Within DLPNO-CCSD(T)/CBS//B3LYP-D4 plus ωB97M-V/SMD solvation with no outer waters, [ZnF(H2O)5]⁺ + F⁻ ⇌ [ZnF2(H2O)4] + H2O in water (remark: the same calculation in ωB97M-V/SMD missed its lab check; the method's mean absolute error on like measurements is 9.5 log units) is found to have a log K for binding at 25 °C of 12.7. Ti on the Hf site in baddeleyite-type hafnium oxide (net magnetization 1 μB (q = -1), 2 μB (q = -2)) was studied in HSE06 (remark: such barriers missed their lab check, and real ones can be far lower), where its Eb,n (classical, CC diagram, q = -1 before capture) equals 0.06 eV and its electron capture barrier from Marcus theory (initial charge state -1) equals 0.07 eV. Within LAK on r²SCAN geometries, a Zn atom (bonded to 4 O at 1.87 to 2.05 Å) in a-InGaZnO (In:Ga:Zn = 3:1:2) (undefected host, quenched structure no. 5) (remark: such values missed their lab check; a learned potential made the glass) is found to have a ⁶⁷Zn quadrupole coupling constant (C_Q) of -27.8 MHz. A Zn atom (bonded to 5 O; to 4 O without the defect; 2.46 Å from the defect) at interstitial H (charge -1; as a hydroxyl; nearest metals Zn at 2.5 Å, In at 2.8 Å, In at 2.8 Å, Ga at 3.0 Å and Ga at 3.1 Å) in a-InGaZnO (In:Ga:Zn = 4:1:1) was studied in r²SCAN (remark: such values missed their lab check; a learned potential made the glass; it may ionize in a larger cell; metals trap two of the electrons, and in HSE06 such forms are almost never as stable as charge +1), where its ⁶⁷Zn quadrupole coupling constant (C_Q) equals -30.3 MHz and its electric field gradient asymmetry parameter equals 0.42.